First-principles data

## CrB-type YGe (Cmcm)
DFT-PBEsol results
remark: doubtful: it includes the strain energy of another functional's geometry
energy of formation: -1.0 eV per atom

## HfO₂, thin (001)-oriented layer, ≈10 Å thick, O → Se substitution at the outermost O sites
DFT-PBEsol results
calculated band gap: 2.1 eV

## hexagonal TaNbC₂ (P6̄m2), (112̄0) surface plane, film thickness 3.7 Å
DFT-PBEsol results
work function: 4.0 eV

## Na4CrSO8 (Amm2)
DFT-PBE results
remark: doubtful: it includes the strain energy of another functional's geometry
energy of mixing from Na2CrO4 and Na2SO4 in the Cmcm structure: 2.774 meV/atom